[DFT (r2SCAN)] a-GaZnO (Ga:Zn = 5:1), Ga atom (bonded to 4 O at 1.82 to 1.92 Å) (the 3rd highest in coupling of 3 such), defect-free, quenched sample 6 (remark: such values missed their lab check; a learned potential made the glass): gallium-71 quadrupolar coupling C_Q = -21.8 MHz, asymmetry parameter of the nuclear quadrupole interaction = 0.08
[HSE06 on r2SCAN geometries] a-InGaO (In:Ga = 1:2), Ga atom (bonded to 6 O; 3.11 Å from the defect) at an O vacancy with one H 3.6 Å away (charge -1; as H on metal; the missing O was bonded to 1 In and 2 Ga; the metals nearest to the vacant site are In at 1.5 Å, Ga at 1.7 Å, In at 2.5 Å, Ga at 3.0 Å and Ga at 3.3 Å) (remark: such values missed their lab check; a learned potential made the glass; metals trap two of the electrons, and in HSE06 such forms are almost never as stable as charge +1): gallium-71 quadrupolar coupling C_Q = 19.3 MHz
[DFT (r2SCAN)] a-InGaO (In:Ga = 1:5), Ga atom (neighbours O at 1.79, 1.80, 1.85 and 1.95 Å; nearest metal Ga at 2.73 Å; 2.97 Å from the defect) at interstitial H (charge +1; as a hydroxyl; nearest metals Ga at 2.4 Å, In at 2.6 Å, Ga at 2.7 Å, Ga at 2.9 Å and Ga at 3.0 Å) (remark: such values missed their lab check; a learned potential made the glass): gallium-71 quadrupolar coupling C_Q = 25.1 MHz, asymmetry parameter of the nuclear quadrupole interaction = 0.56
[LAK on r2SCAN geometries] a-InGaO (In:Ga = 1:1), Ga atom (bonded to 4 O; 3.66 Å from the defect) at interstitial H (charge +1; as a hydroxyl; nearest metals Ga at 2.3 Å, Ga at 2.4 Å, Ga at 2.7 Å, Ga at 2.8 Å and In at 2.9 Å) (remark: such values missed their lab check; a learned potential made the glass; the sign means little, as η is near 1): gallium-71 quadrupolar coupling C_Q = -16.5 MHz